Computed values

formula & symmetry & method & result \\
\hline
Nb$_{2}$PdCu & P4/mmm, #123 & r2SCAN & bare intraband plasma frequency ħω_p 6.48 eV; smallest principal value of unscreened ħω_p 5.59 eV; lowest plasmon excitation energy 14.10 eV; quasi-static Q$_{LSPR}$ (−ε$_{1}$/ε$_{2}$) at 633 nm 0.77; percentage of solar radiation absorbed by an opaque slab 32 %; T$_{lum}$ (film thickness 10 nm) 27 % \\
Cs3AgSe2 & R-3c & r²SCAN+rVV10 & volume per atom 43.6 A^3/atom \\